Computed values

Compound	System	Theory	Remark	Result
•Si≡O_3 centre near the polar-face 4H-SiC/SiO2 interface	4.6 Å into the amorphous SiO2 from interface 1, the Si face, (0001), of 4H-SiC against SiO2, total charge 0, reaction: Si-F + H2O → Si-OH + HF	RPBE + transition-state theory with a kT/h prefactor	one path at one site in one model; a higher saddle may be missing; not checked against measurements	log₁₀ of the forward reaction rate (s⁻¹) including zero-point energy at 125 °C -5.4; log₁₀ of the forward reaction rate (s⁻¹) including zero-point energy at 400 °C 2.3; log10(k_rev/s⁻¹) with zero-point energy correction at 125 °C -3.2; log10(k_rev/s⁻¹) with zero-point energy correction at 400 °C 3.6
O vacancy near the interface of La-doped HfO2/SiO2 on Si(001)	0.2 Å into the amorphous HfO2 from interface 2, the first interface of SiO2 with HfO2, total charge +1, reaction: H in the O vacancy → the vacancy + H on a nearby anion	r2SCAN + transition-state theory with a kT/h prefactor	one path at one site in one model; not checked against measurements	log₁₀ of the forward reaction rate (s⁻¹) including zero-point energy at 125 °C -8.8; log₁₀ of the forward reaction rate (s⁻¹) including zero-point energy at 400 °C 0.3
a regular Si-N bond near the interface of Si3N4 on the polar faces of GaN	1.1 Å into the amorphous Si3N4 from interface 2, the N face, (000-1), of GaN against Si3N4, total charge 0, reaction: Si-N + H2 → Si-H + H-N	HSE06 + transition-state theory with a kT/h prefactor	one path at one site in one model; the bonds that change differ from those named; not checked against measurements	log₁₀ of the forward reaction rate (s⁻¹) including zero-point energy at 125 °C -17.5; log₁₀ of the forward reaction rate (s⁻¹) including zero-point energy at 400 °C -4.9; log10(k_rev/s⁻¹) with zero-point energy correction at 125 °C -15.8; log10(k_rev/s⁻¹) with zero-point energy correction at 400 °C -3.8
SiO2 on Si0.75Ge0.25(001) with the in-plane lattice parameter of the Si0.75Ge0.25 fixed to that of Si	Si dangling bond (backed by two Si and one Ge, a centre of the Pb family) near the interface, 0.9 Å into the Si0.75Ge0.25 from interface 1, total charge -1, reaction: Si-H → H in one of that atom's back bonds	HISS + transition-state theory with a kT/h prefactor	one path at one site in one model; a carrier stays in the bands, so the reacting atoms have another charge; the same calculation in HSE06 missed its lab check	log₁₀ of the forward reaction rate (s⁻¹) including zero-point energy at 125 °C -11.9; log₁₀ of the forward reaction rate (s⁻¹) including zero-point energy at 400 °C -1.5
a Si dangling bond (backed by three O) near the interface of SiO2 on Si(001) (model 2)	2.6 Å into the amorphous SiO2 from interface 1, total charge 0, reaction: Si• + NH3 → Si-NH2 + H	RPBE + transition-state theory with a kT/h prefactor	one path at one site in one model; the released atom ends up bonded, not free; an end point may not be fully relaxed; a higher saddle may be missing; more than one step, with one saddle converged; not checked against measurements	log₁₀ of the forward reaction rate (s⁻¹) including zero-point energy at 125 °C 3.7; log₁₀ of the forward reaction rate (s⁻¹) including zero-point energy at 400 °C 7.7
O vacancy near the amorphous Al2O3/β-Ga2O3(-201) interface	1.1 Å into the amorphous Al2O3 from interface 1, total charge 0, reaction: the O vacancy + H2 → 2 H on its cations	r2SCAN+rVV10 + transition-state theory with a kT/h prefactor	one path at one site in one model; not checked against measurements	log₁₀ of the forward reaction rate (s⁻¹) including zero-point energy at 125 °C 8.6; log₁₀ of the forward reaction rate (s⁻¹) including zero-point energy at 400 °C 10.6; log10(k_rev/s⁻¹) with zero-point energy correction at 125 °C -19.4; log10(k_rev/s⁻¹) with zero-point energy correction at 400 °C -6.0
O vacancy near the amorphous-Al2O3/bixbyite-In2O3(001) interface	2.4 Å into the bixbyite In2O3 from interface 1, total charge 0, reaction: the O vacancy + H2 → 2 H on its cations	HSE06 + transition-state theory with a kT/h prefactor	one path at one site in one model; not checked against measurements	log₁₀ of the forward reaction rate (s⁻¹) including zero-point energy at 125 °C 9.6; log₁₀ of the forward reaction rate (s⁻¹) including zero-point energy at 400 °C 11.2
ordinary oxygen site in the vicinity of the interface of amorphous SiO2 on amorphous InGaZnO4, model #2	2.1 Å into the amorphous InGaZnO4 from interface 2, total charge +1, reaction: O-H → H on another O, sought towards the channel's middle	HISS + transition-state theory with a kT/h prefactor	one path at one site in one model; an end point may not be fully relaxed; the reactants have a lower arrangement; not checked against measurements	log₁₀ of the forward reaction rate (s⁻¹) including zero-point energy at 125 °C 4.2; log₁₀ of the forward reaction rate (s⁻¹) including zero-point energy at 400 °C 8.0